Computed values

gas-phase reaction AlCl2(OCH2CF3) → AlCl2 + OCH2CF3; PBE0-D3(BJ); Al-O distance to the leaving ligand in the reactant: 1.719 Å; total Wiberg-Mayer bond order to the leaving ligand: 0.64; relaxed force constant of the bond that breaks: 346 N/m; Bader charge on the leaving ligand in the reactant: -0.85 e; electronic dissociation energy to unrelaxed fragments: 498 kJ/mol
gas-phase reaction AlMe2(OSiH3) → AlMe2 + OSiH3; PBE0-D3(BJ); Al-O distance to the leaving ligand in the reactant: 1.695 Å; total Wiberg-Mayer bond order to the leaving ligand: 0.77; relaxed force constant of the bond that breaks: 394 N/m; Bader charge on the leaving ligand in the reactant: -0.87 e; electronic dissociation energy to unrelaxed fragments: 566 kJ/mol
gas-phase reaction AlCl2(O2CH) → AlCl2 + O2CH; PBE0-D3(BJ); Al-O distance to the leaving ligand in the reactant: 1.890 Å; total Wiberg-Mayer bond order to the leaving ligand: 0.78; Bader charge on the leaving ligand in the reactant: -0.85 e; electronic dissociation energy to unrelaxed fragments: 567 kJ/mol